r2SCAN+rVV10 run on Sb2Se2S (Pnma) finished: V/N = 27.2 Å³ per atom
r2SCAN run on FeCr3S6 (P-1) finished: E_f = -0.88 eV/atom
G0W0 with the Bethe-Salpeter equation (from r2SCAN) run on YOBr (R-3m) finished: lowest G₀W₀-BSE excitation energy at Q = 0 = 5.74 eV, calculated exciton binding energy included in the optical gap = 0.73 eV
r2SCAN run on V2Mo3Zn8Al7 (I4/mmm) finished: bulk modulus = 143 GPa